Calculated properties

hybrid DFT (HSE06) predicts that PtPd2Te6 [P-3m1] has an electronic DOS in a window of about ±0.4 eV centered on the Fermi energy of 0.373 states/eV per atom.